DFT results

- disordered RuO2 on Ru(0001) with an OH density of 3.8 nm⁻² (ruthenium native-oxide model), reaction Ru(acac)3 → C15H20O6Ru* + H* (by C-H scission; Ru(acac)3 = tris(acetylacetonato)ruthenium), lateral cell area: 1.57 nm²: RPBE//r2SCAN+rVV10 (remark: not checked against measurements; a product has no bond to the surface, and might desorb; its electronic state is in doubt; one patch of a glass that a learned potential made) energy of the adsorbed products relative to the separated reactants, with surface annealing 1.12 eV